Calculated properties

zinc-blende CdTe (space group F-43m), In on Cd's site next to a vacancy of Cd, charge -1, atom: Te with 1 In at 2.77 Å and 2 Cd at 2.83 Å, 2.6 Å from the defect by PBEsol ΔSCF on r²SCAN geometries (remark: such values missed their lab check, which had only other elements) => EB(Te 3d) − EB(Te 3d, perfect crystal) -0.29 eV